Relaxed structures from a DFT study of Cl on O's site next to La on Al's site in Al2O3 (R-3c)

They can include metastable forms, forms that only their symmetry keeps from distorting, and reference structures, such as a clean host or a free molecule. Many lattices were held, and may come from another functional. Learned potentials proposed many of the starting structures, and made any amorphous part.

A supercell with the defect (75 Al, 1 Cl, 1 La and 113 O atoms, net moment 1 μB), relaxed in HSE06:
190
Lattice="4.7596 10.9917 -4.3321 7.1393 -9.6178 -4.3321 -11.8989 -1.374 -4.3321" pbc="T T T"
Al -0.001 -0.004 -11.063
Al 0.008 -2.756 -10.579
Al 2.346 1.385 -10.584
Al -2.379 1.367 -10.522
O 3.995 -1.282 -9.759
O 6.137 0.012 -9.767
O -3.111 -5.374 -9.739
O -0.924 -4.118 -9.735
O -3.104 -2.86 -9.742
O 1.649 -2.866 -9.738
O -0.731 -1.267 -9.74
O -3.301 -0.005 -9.732
O 1.442 -0.001 -9.735
O -0.733 1.261 -9.719
O 3.979 1.259 -9.728
O -3.097 2.863 -9.721
O 1.622 2.86 -9.736
O -0.924 4.142 -9.727
O -3.12 5.374 -9.746
Al -4.763 -5.473 -8.907
Al -0.002 -5.474 -8.911
Al -2.377 -1.379 -8.917
Al 2.367 -1.376 -8.904
Al 7.138 -1.362 -8.92
Al -4.755 2.746 -8.9
Al -0.022 2.75 -8.889
Al 4.715 2.754 -8.888
Al -2.437 6.85 -8.908
Al -4.682 -8.193 -8.414
Al -2.385 -4.12 -8.42
Al 2.383 -4.114 -8.433
Al 9.608 -0.11 -8.389
Al -4.759 0.001 -8.425
Al 0 0.003 -8.412
Al 4.748 0.008 -8.43
Al -2.379 4.113 -8.403
Al 2.349 4.057 -8.412
Al -4.781 8.231 -8.425
O -3.847 -9.61 -7.564
O -1.715 -8.334 -7.588
O -4.026 -6.719 -7.568
O 0.67 -6.72 -7.594
O -6.214 -5.477 -7.574
O -1.481 -5.485 -7.584
O 3.299 -5.471 -7.58
O -4.031 -4.209 -7.565
O 0.737 -4.229 -7.605
O 5.487 -4.208 -7.589
O -6.421 -2.645 -7.62
O -1.65 -2.635 -7.571
O 3.108 -2.632 -7.588
O 7.858 -2.645 -7.555
O -3.835 -1.39 -7.594
O 0.908 -1.378 -7.562
O 5.683 -1.361 -7.598
O -6.418 -0.11 -7.612
O -1.649 -0.122 -7.573
O 3.104 -0.121 -7.584
O 7.891 -0.115 -7.574
O -4.021 1.474 -7.563
O 0.734 1.486 -7.582
O 5.502 1.487 -7.584
O 10.249 1.515 -7.551
O -1.466 2.747 -7.575
O 3.304 2.712 -7.584
O -6.204 2.751 -7.589
O -4.025 4.001 -7.569
O 0.703 4.007 -7.577
O 5.482 4.002 -7.576
O -6.401 5.592 -7.577
O -1.658 5.602 -7.579
O -3.871 6.844 -7.591
O 0.927 6.901 -7.575
O -1.75 8.09 -7.601
O -4.093 9.717 -7.581
O -6.335 -8.282 -7.511
O 10.476 -1.419 -7.539
O 8.082 2.813 -7.529
O 3.076 5.447 -7.55
O -6.399 8.117 -7.548
Al 0.006 -2.775 -6.753
Al -4.796 -2.731 -6.773
Al 4.765 -2.729 -6.754
Al -7.136 1.38 -6.767
Al -2.39 -6.853 -6.728
Al -7.13 -6.838 -6.705
Al 2.33 -6.802 -6.748
Al 9.513 -2.765 -6.724
Al -2.359 1.37 -6.704
Al 2.378 1.365 -6.739
Al 7.155 1.377 -6.743
Al -4.768 5.48 -6.739
Al -0.003 5.506 -6.732
Al 4.746 5.477 -6.744
Al -2.49 9.567 -6.749
Al 1.981 -9.532 -6.448
Al -4.766 -5.487 -6.257
Al -0.017 -5.514 -6.282
Al 4.778 -5.467 -6.267
Al -7.189 -1.37 -6.297
Al -2.373 -1.39 -6.306
Al 2.39 -1.377 -6.269
Al 7.149 -1.373 -6.27
Al -4.759 2.747 -6.261
Al 4.774 2.743 -6.253
Al -9.519 2.761 -6.266
Al 0.006 2.759 -6.255
Al 7.138 6.844 -6.267
Al -2.396 6.852 -6.26
Al 2.397 6.823 -6.211
O -0.703 -4.038 -5.484
O -5.546 -1.498 -5.519
O -7.915 0.126 -5.462
O -5.738 1.381 -5.468
O -0.905 1.393 -5.451
Cl 3.906 -9.589 -5.428
O 1.564 -8.084 -5.421
O 6.46 -8.068 -5.352
O -0.951 -6.877 -5.424
O 3.843 -6.812 -5.391
O -3.127 -5.618 -5.414
O 1.646 -5.6 -5.427
O 6.421 -5.581 -5.406
O -5.519 -4.013 -5.422
O 4.047 -3.999 -5.423
O -8.079 -2.757 -5.43
O 1.482 -2.767 -5.429
O 6.219 -2.736 -5.419
O -10.227 -1.492 -5.4
O 4.035 -1.486 -5.437
O -3.131 0.053 -5.417
O 1.685 0.113 -5.427
O 6.423 0.111 -5.427
O -10.42 1.408 -5.392
O 3.858 1.369 -5.421
O -3.117 2.621 -5.391
O 1.672 2.644 -5.435
O 6.425 2.633 -5.413
O -7.882 2.664 -5.424
O -5.488 4.228 -5.418
O -0.733 4.241 -5.411
O 4.044 4.216 -5.403
O -3.307 5.488 -5.419
O 1.446 5.479 -5.405
O 6.231 5.48 -5.417
O 4.053 6.72 -5.388
O -0.739 6.767 -5.425
O 6.419 8.335 -5.422
O -3.276 -2.728 -5.332
O -0.756 -1.477 -5.327
O 1.663 8.277 -5.337
O 3.914 9.64 -5.316
Al -4.851 0.011 -4.686
Al -2.328 -4.226 -4.573
Al 2.428 -4.15 -4.576
Al -9.524 -0.001 -4.572
Al 4.778 -0.014 -4.596
Al 0.09 0.095 -4.557
Al -2.377 4.13 -4.573
Al 2.386 4.119 -4.576
Al 4.792 8.222 -4.57
Al 4.877 -7.987 -4.418
Al 2.361 -6.865 -4.084
Al -4.896 -2.806 -4.136
Al 0.131 -2.822 -4.126
Al 4.761 -2.748 -4.108
Al -7.237 1.436 -4.127
Al 2.46 1.403 -4.094
Al 0.002 5.503 -4.084
Al 4.765 5.485 -4.091
Al -2.441 1.421 -3.997
O 3.144 -5.397 -3.252
O 0.998 -4.187 -3.264
O -1.385 -3.294 -3.288
O 3.121 -2.87 -3.26
O -4.555 -1.225 -3.339
O -6.506 0.045 -3.279
O 3.316 -0.02 -3.269
O -4.291 1.347 -3.324
O 3.143 2.896 -3.269
O 0.747 -1.292 -3.248
O -1.118 0.361 -3.223
O 0.914 1.342 -3.216
O -1.655 2.915 -3.231
O 0.929 4.133 -3.245
O 3.109 5.389 -3.247
La -2.391 -1.392 -3.12
Al 2.384 -1.392 -2.417
Al 0.028 2.745 -2.416
Al 0.044 0.022 -1.847
